YIr3 (R-3m): calculated and measured properties

Band gap: calculated: DFT-PBE 0.00 eV; DFT (r2SCAN) 0.00 eV; hybrid DFT (HSE06) 0.00 eV | expt.: 0 eV (a metal, no gap)